Task: estimate the vdW-DF-cx result for the (10-10) face of HfN (hafnium nitride) in P63/mmc (8.1 Å thin film) (remark: doubtful: it includes the strain energy of another functional's geometry).
Answer: γ_surf 2.65 J/m2

Q: What does LDA give for the (100) surface of WRh in Pmma (11.0 Å film) (remark: doubtful: it includes the strain energy of another functional's geometry)?
A: The γ_surf is 3.00 J/m2.

Q: What does SOGGA give for CuHfPdPt in I-4m2?
A: The density of states within about 0.2 eV of the Fermi energy is 0.365 states/eV per atom and the mean carrier speed at the Fermi energy is 5.524 10⁵ m/s.

Q: What does HSE06 give for the HgS2Zr(11-20) surface in R-3m (5.4 Å thin film)?
A: The calculated smallest direct gap is 1.038 eV.

Task: estimate the HSE06 result for the (0001) surface of NiCu2 in P-3m1 (12.2 Å film) (remark: doubtful).
Answer: workfunction 4.71 eV

Q: What does PBEsol give for GeLi2O2S in Cc?
A: The atomic volume is 13.0 Å³ per atom.

Task: estimate the HSEsol result for Co7Rh3 in P-6m2.
Answer: density of states within about 0.4 eV of the Fermi energy 0.424 states/eV per atom, degree of spin polarisation around EF -34.28 % and maximum site-projected spin moment 2.160 μB

Task: estimate the r2SCAN result for the N2ScY(010) surface in C2/m (9.9 Å thin film).
Answer: E_vac − E_CBM 2.20 eV

Task: estimate the PBEsol result for As2Ga3InN2 in R3m.
Answer: modulus of rigidity (Hill average) 39.89 GPa, Young's modulus (Voigt–Reuss–Hill average) 103.9 GPa, elastic stiffness coefficient c11 138.0 GPa, elastic stiffness coefficient c12 54.78 GPa, elastic stiffness coefficient c13 51.64 GPa and elastic stiffness coefficient c33 208.7 GPa

Q: What does r2SCAN give for the Cd4SSe3(010) surface in C2/m (3.9 Å thin film)?
A: The calculated E_gap is 1.34 eV.

Q: What does HSE06 give for the Ag5Au(10-10) surface in P-62m (8.6 Å thin film)?
A: The calculated E_gap is 0.00 eV.

Task: estimate the HSE06 result for Al4La3Si6 in P-3m1.
Answer: density of states within about 0.4 eV of the Fermi energy 0.285 states/eV per atom